Calculated properties

When a Ga atom (bonded to 4 O; 3.56 Å from the defect) at interstitial H (charge +1; as a hydroxyl; nearest metals Zn at 2.4 Å, Zn at 2.6 Å, In at 2.7 Å, Ga at 3.0 Å and In at 3.0 Å) in melt-quenched amorphous InGaZnO4 (quench rate 270 K/ps) is calculated with DFT-r2SCAN (remark: such values missed their lab check; a learned potential made the glass; includes a lasting rearrangement of the glass), the quadrupole coupling C_Q of ⁷¹Ga is -21.8 MHz and the field-gradient asymmetry η is 0.88.